Formula & Symmetry & Case & experiment & Theory & Remark & Result \\
\hline
Ca$_{3}$RhFeO$_{6}$ & R-3c & neutral O vacancy (V$_\text{O}$), periodic cell with 44 atoms & - & HSE06 & - & largest displacement of a host atom 0.243 Å \\
Mg$_{3}$RhAg$_{2}$ & P-3m1 & - & - & PBEsol & - & K$_{0}$ 89 GPa \\
AcHgO6I & P312 & neutral Ac interstitial, 27-atom cell & - & PBEsol & - & theoretical occupied-unoccupied gap 0.000 eV \\
Ti4Mn16AlGa3 & P-43m & - & - & r²SCAN & doubtful: the cells may be in different spin or electronic states, so their differences needn't come from the stated change & magnetic moment 0.5 Bohr magnetons per atom \\
CoNiCu3 & - & (11-20) film, about 7 Å thick, with Ir for the outermost Co & - & r²SCAN & doubtful & E$_{vac}$ − E$_{F}$ 4.5 eV \\
B4 MgSe & - & - & MgSe (zinc blende, F-43m): band gap 4.05 eV (300 K) & HSE06 & - & theoretical band gap 3.6 eV \\
Pd$_{3}$AuCu$_{4}$Sn$_{4}$ & I4mm & - & - & LDA & doubtful: it includes the strain energy of another functional's geometry & mixing enthalpy with respect to P4/nmm PdCuSn and P4/nmm AuCuSn 4.578 meV/atom \\
PtBi$_{2}$Se & R-3m & - & - & SevenNet-0 (machine-learned potential) & doubtful: it relaxed to a cell whose proportions differ from the given one's by over 8% & C44 5.77 GPa; polycrystalline Poisson's ratio ν (Hill average) 0.440; longitudinal wave velocity of the polycrystalline aggregate 2.508 km s⁻¹; transverse sound velocity v$_{t}$ of the polycrystalline aggregate 0.821 km s⁻¹; Debye characteristic temperature from elastic data 93.44 K \\
Au3Sb2 & R-3m & Ga substituting for Sb, 1 in 14 & - & PBEsol & - & DOS within ~0.4 eV of E$_{F}$ 0.428 states/eV per atom \\
CuGeAsTe & R3m & neutral Ge vacancy (V$_\text{Ge}$), periodic cell with 28 atoms & - & r²SCAN & - & mean radial shift ⟨Δr⟩ of the defect's first neighbours (negative if inward) -0.153 Å; largest displacement of a host atom 0.312 Å \\
La$_{3}$Pt$_{3}$Ni(100) slab & Imm2 & 8.1-Å-thick slab & - & r²SCAN & - & mean nearest-neighbour distance 2.708 Å; distance between the top and bottom atomic planes of the slab 6.716 Å; shortest interatomic distance 2.419 Å \\
Zr$_{2}$Sn & I4/mmm & - & - & r²SCAN & - & cell length a 3.728 Å; unit-cell parameter c 9.719 Å; density ρ 7.406 g cm⁻³; mean nearest-neighbour distance 3.073 Å; shortest interatomic distance 3.073 Å \\
Sc$_{4}$GeS$_{3}$(100) slab & I4/mmm & 5.2-Å-thick slab & - & r²SCAN & doubtful & DOS within ~0.2 eV of E$_{F}$ 0.422 states/eV per atom \\
TiW$_{4}$(110) slab & I4/m & 5.0-Å-thick slab & - & r²SCAN & - & mean nearest-neighbour distance 2.554 Å; distance between the top and bottom atomic planes of the slab 3.682 Å; shortest interatomic distance 2.520 Å \\
La$_{5}$As$_{4}$S & I4/mmm & - & - & PBEsol & - & DOS within ~0.2 eV of E$_{F}$ 0.240 states/eV per atom; Hill shear modulus 42.92 GPa; Hill-averaged Young's modulus 108.0 GPa; C11 128.2 GPa; C12 72.08 GPa; C13 22.99 GPa \\
GaAl$_{3}$N$_{2}$P$_{2}$(010) slab & Cm & 3.5-Å-thick slab & - & PBEsol & - & valence band maximum below the vacuum level 5.7 eV \\
Ga$_{8}$N$_{3}$P$_{3}$Sb$_{2}$ & P1 & Si atom occupying a N lattice site (Si$_\text{N}$) (site 3 of 3), substitution level 1/6 & - & HSE03 & - & DOS within ~0.4 eV of E$_{F}$ 0.081 states/eV per atom \\
CaBi$_{2}$S$_{4}$ & R-3m & nanosheet, 1-layer-thick film & - & SevenNet-0+D3(BJ) (machine-learned potential) & - & cleavage energy 0.3 J m⁻² \\
Sc$_{2}$RuAgC & P4/mmm & Au atom occupying a Ru lattice site (Au$_\text{Ru}$), substitution level 1/6 & - & LDA & - & DOS within ~0.4 eV of E$_{F}$ 0.495 states/eV per atom \\
Sc$_{4}$Sb$_{3}$Se & Pmm2 & neutral Sc-on-Sb antisite defect (Sc$_\text{Sb}$) (site 1 of 3), 32-atom supercell, referenced to the pure elements & - & HSE06 & doubtful: it includes the strain energy of another functional's geometry & defect formation enthalpy ΔH$_{f}$ 4.5 eV \\
MnGaGe & P4/nmm & vanadium atom occupying a Mn lattice site, substitution level 1/8 & - & PBEsol & - & DOS within ~0.4 eV of E$_{F}$ 0.493 states/eV per atom; spin polarization P close to the Fermi level -10.26 %; total magnetization of the cell 15.26 μB; maximum local spin moment 2.135 μB \\
auricupride (AuCu$_{3}$) & - & Sb atom occupying an Au lattice site (Sb$_\text{Au}$), substitution level 1/8 & - & GAM & - & DOS within ~0.4 eV of E$_{F}$ 0.279 states/eV per atom \\
BaSr$_{2}$Mg$_{3}$O$_{6}$ & C2 & - & - & r²SCAN & - & electron band mass 0.42 m0 \\
VCo3Ni4 & I4/mmm & (100) surface, 8.6 Å film & - & r²SCAN & doubtful & E$_{vac}$ − E$_{F}$ 4.5 eV \\